DFT results

[r2SCAN] a-InZnO (In:Zn = 1:5), O atom (bonded to 4 Zn; 3.55 Å from the defect) at interstitial H (charge +1; as a hydroxyl; nearest metals Zn at 2.2 Å, Zn at 2.4 Å, Zn at 2.5 Å, Zn at 2.6 Å and Zn at 3.0 Å) (remark: not checked against measurements; a learned potential made the glass; includes a lasting rearrangement of the glass; without the cell's charged background, about 0.2 eV higher per unit of positive charge; with the core hole its sign may differ): O 1s binding energy shift in the initial-state approximation, relative to the O mean in the pristine film = 0.62 eV, O 1s BE shift (initial state only, same atom, defective minus pristine) = 0.53 eV
[transition-state theory on RPBE with r²SCAN+rVV10's prefactor] single Mn atom adsorbed on the Cu(110) surface at a biaxial tensile strain of 3% (remark: not checked against measurements; the adatom is metastable, as it's lower once it enters or rearranges the surface; the prefactor is assumed, and may be tenfold off): adatom-surface atom exchange rate per path at 25 °C = 1.2e+09 s⁻¹, adatom-surface atom exchange rate per path at 100 °C = 5.1e+09 s⁻¹, adatom-surface atom exchange rate per path at 250 °C = 2.7e+10 s⁻¹, adatom-surface atom exchange rate per path at 400 °C = 7e+10 s⁻¹
[r²SCAN+rVV10] Ni(111)/wz-ZnO(0001)/Ni(111) heterostructure under short-circuit conditions, 8 cation planes thick, fcc Ni strained to fit the film, abrupt single-domain model, at the interface that the polarization points away from (remark: not checked against measurements): interfacial separation (outermost film cations to first electrode plane) = 2.59 Å, buckling Δz of the first electrode plane = 0.19 Å, σ_Bader (electrode half next to the interface) = 3.22 e/nm², mean magnetic moment in the electrode's first plane = 0.83 μB, average Bader charge of the film's outermost O atoms = -1.22 e, height of the film's outermost O atom relative to its last cation plane = 0.71 Å
[r²SCAN ΔSCF on r²SCAN+rVV10 geometries] clean NiSi(010) slab (Miller indices referred to the Pnma cell with b shortest), surface Si atom (bonded to 4 Ni and Si, and to O of the adsorbate; level with the adsorbate-free surface's top heavy atom) beside intact adsorbed AlMe2(OiPr), coverage 0.44 per nm² (remark: its lab check passed, but had no case like this; the thin slab distorts; the surface is metastable, as it has a lower form; at best metastable, as a reacted form is lower): Si 2p3/2 core-level binding energy (CLBE, Fermi-level reference, aligned to one measured peak) = 100.11 eV, Si 2p3/2 core-level shift with respect to the substrate line = 0.55 eV, Si 2p3/2 XPS shift due to initial-state effects, measured from the substrate's own peak = 0.34 eV, relaxation contribution to the Si 2p3/2 chemical shift with respect to the substrate peak = 0.21 eV
[PBEsol] Si(100)-(2×1), with one H on each dimer atom, band of the umbrella of CH3 bonded to O (3 modes per cell) at the reacting site after the step Si-H* + Hf(OMe)4 → Si-Hf(OMe)3* + MeOH, 1.2 nm² cell (remark: not checked against measurements; the product may have lower forms; rough, from few k-points): integrated IR absorption intensity per cell, summed over both in-plane polarisations = 18 km/mol
[PBEsol] GaSb in F-43m, in tension along [100], other stresses relaxed: true stress at 1% elongation = 0.59 GPa, true stress at 2.5% elongation = 1.50 GPa, true stress at 5% elongation = 3.06 GPa, true stress at 7.5% elongation = 4.63 GPa, true stress at 10% elongation = 6.12 GPa, true stress at 12.5% elongation = 7.54 GPa
[LAK on r²SCAN geometries] a-GaZnO (Ga:Zn = 1:2), Zn atom (bonded to 4 O; 2.46 Å from the defect) at an O vacancy holding one H (charge -1; as H on metal; the missing O was bonded to 1 Ga and 2 Zn; nearest metals Zn at 1.5 Å, Ga at 1.6 Å, Zn at 1.9 Å, Ga at 3.2 Å and Zn at 3.2 Å) (remark: such values missed their lab check; a learned potential made the glass; metals trap two of the electrons, and in HSE06 such forms are almost never as stable as charge +1): ⁶⁷Zn quadrupole coupling C_Q (eQV_zz/h) = 26.1 MHz
[r2SCAN] amorphous multicomponent oxide with In, Ga and Zn cations in a mole ratio of 1:3:2, O atom (bonded to 2 Ga and 2 Zn; 2.61 Å from the defect) at an O vacancy holding two H (charge +2; as one H on metal and a hydroxyl; the missing O was bonded to 2 Ga and 2 Zn; nearest metals Zn at 1.5 Å, Ga at 1.9 Å, Zn at 2.2 Å, Ga at 2.3 Å and Ga at 3.3 Å) (remark: not checked against measurements; a learned potential made the glass; without the cell's charged background, about 0.2 eV higher per unit of positive charge; with the core hole its sign may differ): O 1s binding energy shift in the initial-state approximation, relative to the O mean in the pristine film = 0.63 eV, O 1s BE shift (initial state only, same atom, defective minus pristine) = 0.17 eV